The reaction O-H* + Hf(NMe2)4 → O-Hf(NMe2)3* + HNMe2 (Hf(NMe2)4 = tetrakis(dimethylamido)hafnium) at a full inhibitor layer of butyl(dimethylamino)dimethylsilane (bound by SiMe2(nBu)(NMe2) + H* → SiC6H15* + C2H7N; 2.5 per nm²), less one molecule per cell, on amorphous HfO2 surface bearing 6.7 OH groups per nm² (1.19 nm² supercell) was studied in r2SCAN+rVV10 (remark: one patch of a glass that a learned potential made), where its Bader atomic charge of the O atom taking part in the reaction, at the transition state equals -1.34 e, its Bader atomic charge of the H atom taking part in the reaction, at the transition state equals 0.57 e, its Bader atomic charge of the Hf atom taking part in the reaction, at the transition state equals 2.47 e and its Bader atomic charge of the N atom taking part in the reaction, at the transition state equals -1.24 e. The reaction O-[C3H9Si]* + AlHMe2 → O-AlHMe* + [C3H9Si]Me (AlHMe2 = hydridodimethylaluminium) at a full inhibitor layer of (dimethylamino)trimethylsilane (bound by SiMe3(NMe2) + H* → SiC3H9* + C2H7N; 2.8 per nm²) on amorphous SiO2 surface bearing 4.1 OH groups per nm² (1.45 nm² supercell) was studied in r2SCAN+rVV10 (remark: one patch of a glass that a learned potential made; the slab has a lower form), where its Bader atomic charge of the O atom taking part in the reaction, at the transition state equals -1.72 e, its Bader atomic charge of the Si atom taking part in the reaction, at the transition state equals 2.88 e, its Bader atomic charge of the Al atom taking part in the reaction, at the transition state equals 2.43 e and its Bader atomic charge of the C atom taking part in the reaction, at the transition state equals -0.76 e.